Computed values

| Formula | Symmetry | System | Functional | Remark | Result |
|---|---|---|---|---|---|
| ordered GaP₀.₇₅As₀.₂₅ | No. 38 | - | PBEsol | doubtful | one-third of the trace of the high-frequency dielectric tensor 11.32; directionally averaged long-wavelength refractive index 3.365 |
| Cu3Al | P4/mmm | neutral Al-on-Cu antisite (site 2 of 2), 32-atom cell, Al-rich | PET-OMat-S (machine-learned potential) | - | formation energy -0.27 eV |